At the r²SCAN+rVV10 level, Tl$_3$As$_2$Br$_9$ [Cm] shows a m$_h$ at 8° to the (001) plane normal of 0.67 m_e, a hole mass along the b-axis of 1.9 m_e and a hole mass 8° off the a-axis of 2.4 m_e. According to r²SCAN+rVV10, Cs$_3$Sm$_2$HoTe$_6$ [C2/m] has a m*$_h$,a of 0.38 m_e, a hole mass along the b-axis of 0.38 m_e and a hole effective mass perpendicular to the ab plane of 2.6 m_e.